DFT results

Formula, Space group, Functional, Result
S3 Si1 Sn1, #14, r2SCAN+rVV10, convex hull distance ΔE_hull 0.0 meV/atom; cohesive energy 4.17 eV per atom; crystal density 3.34 g/cm^3; formation energy with SOC -0.661 eV per atom
LiVO2, C2/m, r2SCAN+U, n-type DOS effective mass 3.0 m0; effective density of states in the conduction band at 300 K 1.3e+20 cm⁻³; energy separation to the next conduction band of the same spin 1.04 eV; effective mass of a hole (m*h) 2.8 m0; valence band DOS mass 3.6 m0; effective density of states in the valence band at 300 K 1.7e+20 cm⁻³
Al1 O4 Rb1 Ti1, #33, hybrid DFT (HSE06), calculated smallest direct gap 6.15 eV; calculated band gap including spin-orbit coupling 6.15 eV
La2Cu2O2TeS, P4mm, DFT (r2SCAN), me* in the ab plane 0.45 m0; effective electron mass in the c direction 3.7 m0
Fe2 W1 Zn1, #225, DFT (r2SCAN), E_f 0.12 eV per atom
Ca1 La1 Mn1 O6 Ru1, #7, r2SCAN+U shifted to the HSE06 gap, calculated energy difference ΔE (absorption onset minus band gap) 0.01 eV; lowest photon energy with direct absorption coefficient α_dir ≥ 10 μm⁻¹ 1.07 eV; direct optical absorption coefficient α at λ = 589 nm 9.9 per μm; theoretical maximum power conversion efficiency of a 0.5 μm thick solar cell from direct absorption 26.0 %
La1 Ni4 Zn1, #187, DFT (r2SCAN), worst-axis ρ0λ 18.2 ×10⁻¹⁶ Ω m²
Rb1 S4 Ti1 Y1, #11, r2SCAN+rVV10 shifted to the HSE06 gap, index of refraction at 589 nm for light polarized perpendicular to the ab-plane 2.35; refractive index nb at 589 nm 2.41; refractive index along the a axis at 589 nm 2.52
Bi2 Mg1 Pd2 Zr1, #122, DFT (r2SCAN), magnitude of the Bi quadrupole coupling constant 189 MHz; highest zero-field quadrupole resonance frequency of the Bi nuclei 30.2 MHz
Al1 O16 Rh3 Sr8, #121, DFT (r2SCAN), volume 13.4 Å^3/atom
Bi1 O6 Y3, #36, DFT (r2SCAN), first-neighbor distance r(Bi–O) 2.15 Å; first-neighbor distance r(Y–O) 2.23 Å
SrAgZn2, R3m, DFT (r2SCAN), daylight transmission at 10 nm thickness 48 %; spectral width of the hyperbolic regime 0.00 eV; average imaginary part of the interband relative permittivity (800–2500 nm) 16